Simulation summary

Compound & Case & Functional & Remark & Result \\
\hline
amorphous oxide of In and Zn in the atomic ratio 5:1 & In atom (bonded to 5 O; 2.52 Å from the defect) at an O vacancy holding two H (charge +2; as one H on metal and a hydroxyl; the missing O was bonded to 2 In and 1 Zn; nearest metals Zn at 1.8 Å, In at 2.2 Å, In at 2.5 Å, In at 3.4 Å and In at 3.4 Å) & DFT-r2SCAN & such values missed their lab check, which had only other elements; a learned potential made the glass & ¹¹⁵In NMR quadrupolar coupling parameter C_Q -262 MHz; EFG asymmetry parameter η 0.34 \\
amorphous 3:2:1 indium-gallium-zinc oxide & In atom (bonded to 5 O at 2.04 to 2.33 Å), pristine structure from quench run 8 & DFT-r2SCAN & such values missed their lab check, which had only other elements; a learned potential made the glass & ¹¹⁵In NMR quadrupolar coupling parameter C_Q -326 MHz; EFG asymmetry parameter η 0.37 \\
amorphous In-Ga oxide (In:Ga = 1:1) & In atom (bonded to 5 O; 3.96 Å from the defect) at interstitial H (charge -1; as H on metal; nearest metals In at 1.8 Å, Ga at 2.9 Å, Ga at 3.0 Å, Ga at 3.2 Å and Ga at 3.3 Å) & DFT-r2SCAN & such values missed their lab check, which had only other elements; a learned potential made the glass; usually not the lowest form at this charge & ¹¹⁵In NMR quadrupolar coupling parameter C_Q 304 MHz; EFG asymmetry parameter η 0.74 \\
amorphous 4:2:3 indium-gallium-zinc oxide & In atom (bonded to 5 O; 3.61 Å from the defect) at an O vacancy (charge 0; the missing O was bonded to 2 In and 1 Zn; nearest metals In at 1.8 Å, Zn at 2.0 Å, In at 2.1 Å, In at 3.5 Å and Ga at 3.5 Å) & DFT-r2SCAN & such values missed their lab check, which had only other elements; a learned potential made the glass; the sign means little, as η is near 1 & ¹¹⁵In NMR quadrupolar coupling parameter C_Q 178 MHz; EFG asymmetry parameter η 0.95 \\
amorphous oxide of In and Zn in the atomic ratio 1:1 & In atom (with a share of the trapped electrons; neighbours O at 2.11, 2.22, 2.27 and 2.34 Å; nearest metal Zn at 2.57 Å; 1.97 Å from the defect) at an O vacancy with one H 2.0 Å away (charge -1; as H on metal; the missing O was bonded to 3 In and 1 Zn; the metals nearest to the vacant site are Zn at 1.5 Å, In at 2.0 Å, In at 2.3 Å, In at 2.8 Å and In at 3.0 Å) & LAK on r2SCAN geometries & such values missed their lab check, which had only other elements; a learned potential made the glass; it may ionize in a larger cell; metals trap two of the electrons, and in HSE06 such forms are almost never as stable as charge +1 & ¹¹⁵In NMR quadrupolar coupling parameter C_Q -416 MHz; EFG asymmetry parameter η 0.60 \\
amorphous 2:3:1 indium-gallium-zinc oxide & In atom (bonded to 6 O at 2.13 to 2.42 Å), pristine structure from quench run 5 & HSE06 on r2SCAN geometries & such values missed their lab check, which had only other elements; a learned potential made the glass & ¹¹⁵In NMR quadrupolar coupling parameter C_Q -109 MHz \\
amorphous 1:1:2 indium-gallium-zinc oxide & In atom (bonded to 5 O at 2.08 to 2.29 Å), pristine structure from quench run 8 & DFT-r2SCAN & such values missed their lab check, which had only other elements; a learned potential made the glass & ¹¹⁵In NMR quadrupolar coupling parameter C_Q 242 MHz; EFG asymmetry parameter η 0.60 \\
amorphous oxide of In and Zn in the atomic ratio 2:1 & In atom (with a share of the trapped electrons; neighbours O at 2.15, 2.17, 2.35 and 2.47 Å; nearest metal Zn at 2.82 Å; 6.72 Å from the defect) at interstitial H (charge -1; as a hydroxyl; nearest metals Zn at 2.5 Å, In at 2.5 Å, Zn at 2.5 Å, In at 2.9 Å and Zn at 3.1 Å) & DFT-r2SCAN & such values missed their lab check, which had only other elements; a learned potential made the glass; it may ionize in a larger cell; metals trap two of the electrons, and in HSE06 such forms are almost never as stable as charge +1 & ¹¹⁵In NMR quadrupolar coupling parameter C_Q -306 MHz; EFG asymmetry parameter η 0.59 \\
amorphous 5:1:3 indium-gallium-zinc oxide & In atom (bonded to 6 O; 3.81 Å from the defect) at an O vacancy holding one H (charge -1; as H on metal; the missing O was bonded to 2 In, 1 Ga and 1 Zn; nearest metals Ga at 1.8 Å, In at 2.1 Å, In at 2.2 Å, Zn at 2.2 Å and In at 3.5 Å) & HSE06 on r2SCAN geometries & such values missed their lab check, which had only other elements; a learned potential made the glass; it may ionize in a larger cell; metals trap two of the electrons, and in HSE06 such forms are almost never as stable as charge +1 & ¹¹⁵In NMR quadrupolar coupling parameter C_Q -180 MHz \\
amorphous In-Ga-Zn oxide (In:Ga:Zn = 2:1:3) & In atom (bonded to 6 O at 2.13 to 2.36 Å), defect-free, quenched sample 3 & HSE06 on r2SCAN geometries & such values missed their lab check, which had only other elements; a learned potential made the glass; the sign means little, as η is near 1 & ¹¹⁵In NMR quadrupolar coupling parameter C_Q -121 MHz \\
amorphous In-Ga-Zn oxide (In:Ga:Zn = 3:1:1) & In atom (neighbours O at 2.05, 2.08, 2.09 and 2.22 Å; H at 2.02 Å; nearest metal Zn at 3.15 Å; 2.02 Å from the defect) at an O vacancy holding one H (charge +1; as H on metal; the missing O was bonded to 4 In; nearest metals In at 2.1 Å, In at 2.3 Å, In at 2.3 Å, In at 2.5 Å and In at 3.1 Å) & LAK on r2SCAN geometries & such values missed their lab check, which had only other elements; a learned potential made the glass & ¹¹⁵In NMR quadrupolar coupling parameter C_Q -201 MHz; EFG asymmetry parameter η 0.35 \\
amorphous In-Zn oxide (In:Zn = 1:2) & In atom (bonded to 5 O at 2.08 to 2.20 Å), defect-free, quenched sample 6 & DFT-r2SCAN & such values missed their lab check, which had only other elements; a learned potential made the glass; the sign means little, as η is near 1 & ¹¹⁵In NMR quadrupolar coupling parameter C_Q 179 MHz; EFG asymmetry parameter η 0.91 \\